DFT results

amorphous GaZnO_x (Ga/Zn = 1/2), O atom (neighbours Ga at 1.88 Å (which has 4 O), Zn at 1.97 Å (4 O), Zn at 2.02 Å (4 O), Zn at 2.42 Å (5 O)), defect-free, quenched sample 7
functional: LAK ΔSCF on r2SCAN geometries
remark: not checked against measurements; a learned potential made the glass
O 1s XPS binding energy shift vs. the mean over O atoms in the defect-free film: -0.25 eV

N vacancy near the heterointerface of Al0.5Ga0.5N grown pseudomorphically on GaN(0001), 1.0 Å into the Al0.5Ga0.5N from interface 1, the Ga face, (0001), of GaN against Al0.5Ga0.5N, total charge +2, reaction: H in the N vacancy → the vacancy + H on a nearby anion
functional: r2SCAN + transition-state theory with a kT/h prefactor
remark: one path at one site in one model; not checked against measurements
log₁₀ of the forward reaction rate (s⁻¹) including zero-point energy at 125 °C: -16.4
log₁₀ of the forward reaction rate (s⁻¹) including zero-point energy at 400 °C: -4.2

a-CaMgSi2O6, reaction Mg-O + NH3 → Mg-NH2 + H-O of one molecule with one Mg-O bond, at one 1.96 Å bond picked as typical, with the attacked Mg bonded to 4 O, and the leaving O to 1 Si, 1 Mg and 1 Ca at angles of 104° and 127° to the bond
functional: transition-state theory on r2SCAN+rVV10
remark: not checked against measurements; a learned potential made the glass; other bonds change too; includes the molecule's move from another atom, where it may react more easily; the attacked bond doesn't fully break; no tunnelling or back reaction
log₁₀(k0/s⁻¹) at 25 °C, with the zero-point term absorbed into the prefactor k0: 13.8
log₁₀(k0/s⁻¹) at 400 °C, with the zero-point term absorbed into the prefactor k0: 13.3
log₁₀(k0/s⁻¹) at 900 °C, with the zero-point term absorbed into the prefactor k0: 13.2

AlN in the wurtzite structure with 12.5% Mg and 12.5% Hf cation substitution in the form of all-dopant cation columns along the c direction, stress-free, Al36Mg6Hf6N48 cell, lowest unconstrained path found for polarization reversal in 48 formula units
functional: PBEsol
remark: not checked against measurements
energy barrier for polarization reversal: 71.3 meV per formula unit

wurtzite GaN [P63mc], B on Ga's site next to interstitial Ga, charge 0, Cs symmetry, local vibrational mode: the 3rd highest of 4, in a phonon gap
functional: RPBE at r2SCAN's lattice
remark: its lab check passed, but had no case like this
harmonic frequency ω: 416 1/cm

SiH3 adsorbed on Si-terminated IrSi(011) (axes b < a < c) precovered with 15.3 Si per nm², 1.57 nm² cell
functional: optB88-vdW//rev-vdW-DF2
remark: the same calculation in rev-vdW-DF2 missed its lab check on clean surfaces; an adsorbed state may be short-lived; the layer is metastable
E_ads − E_ads(clean surface), positive if weaker: 0.35 eV

amorphous InZnO_x (In/Zn = 1/5), O atom (bonded to 1 In and 3 Zn; 3.87 Å from the defect) at interstitial H (charge +1; as a hydroxyl; nearest metals In at 2.5 Å, Zn at 2.5 Å, Zn at 2.6 Å, Zn at 2.8 Å and Zn at 2.8 Å)
functional: r2SCAN
remark: not checked against measurements; a learned potential made the glass; includes a lasting rearrangement of the glass; without the cell's charged background, about 0.2 eV higher per unit of positive charge; with the core hole its sign may differ
initial-state chemical shift of the O 1s binding energy from its mean in the defect-free film: 0.09 eV
initial-state O 1s core-level shift (CLS) from the same atom's binding energy in the pristine structure: 0.07 eV

the aqueous cleavage of the Si-O bond of SiF3-OSiH3 (a cluster model of SiO2) by HF with H3PO4, 3 further explicit waters, etchant at 1 mol/L, its parts already together, associative path
functional: r2SCAN-D4/SMD//B3LYP-D4
remark: this method missed its lab check
log10 of the Eyring rate constant per bond (s⁻¹) at 25 °C and 1 M preassociated etchant: 6.3

reactant-side complex (gas-phase protolysis, Ta(NH2)2Cl3 + NH3 → Ta(NH2)3Cl2 + HCl), singlet
functional: PBE0-D3(BJ)//ωB97X-D3(BJ)
remark: not checked against measurements
H(298 K) − ΣH(free reactants, 298 K): -97.4 kJ/mol

zinc-blende ZnS, (V_S + V_Zn) complex, in its lowest form at each charge
functional: HSE06
remark: not checked against measurements
E(0/-2) - E_VBM: 2.50 eV
pressure coefficient of the (0/-2) transition level relative to the valence band maximum: -104 meV/GPa
d[EC − ε(0/-2)]/dP: 167 meV/GPa

diamond-cubic Ge, Ru_Ge, at the measured lattice, charge -1, spin 1/2, about C3v symmetry, nucleus: Ge with 4 Ge at 2.45 Å, 6.23 Å from the atom with the most spin, mean of 3 alike
functional: PBEsol on HSE06 geometries
remark: sensitive to the k-mesh; rough, as it's sensitive to the k-mesh; the isotropic part lacks core polarization
⁷³Ge isotropic HF parameter a: -25.4 MHz
⁷³Ge anisotropic hf coupling A_aniso (A∥ = A_iso + 2A_aniso): -0.64 MHz

free-standing (001) slab of monoclinic (P21/c) Hf0.5Zr0.5O2 with 6 cation layers, Hf and Zr in alternate planes, 2×1 cell, bare, doped with 1 La for Hf and 1 F for O per 53 Å² cell, dopants in the outermost cation layer at the face with the lower vacuum level before doping
functional: one-shot HSE06 on r2SCAN+rVV10 orbitals and geometries
remark: the same calculation in r2SCAN+rVV10 missed its lab check
energy change on moving La from the middle of the film to the given site (negative if favorable): -2.349 eV per La